First-principles data

formula, functional, unscreened Drude ħω_p [eV], first (lowest) plasmon energy [eV], total solar absorptance of an opaque surface [%], luminous transmittance T_lum for a 10 nm thin film [%], width of the hyperbolic region [eV], interband ε2 averaged over 800–2500 nm
omega-phase Zr, DFT (r2SCAN), 3.95, 9.12, 40, 17, 0.00, 41